First-principles data

With r²SCAN+U, we obtain for Ba2Fe6O11 (R3) a net magnetization of 0.00 μB per atom. Calculations on LiLuTe2 (#164) with HSE yield a net magnetization of 0.00 μB per atom. Calculations on Dy2Mg2AuGe3 (#194) with r²SCAN (remark: 4f moments left out) yield a net magnetization of 0.00 μB per atom. Calculations on Mn5Ni2Zn2Al (C2/m) with r²SCAN yield a net magnetization of 2.03 μB per atom.